First-principles data

At the r2SCAN meta-GGA level, neutral Va_Sn in Sn2La9Mg in P4/mmm (pure-element reservoirs, 24-atom supercell) shows a formation energy E_f of 3.99 eV. According to vdW-DF-cx, Cl_S in LaSO in Cmce (dopant: Cl, 12.5%) (remark: doubtful) has a net spin magnetisation per cell of 0.116 μ_B and a largest single-site spin moment (m_max) of 0.063 μ_B.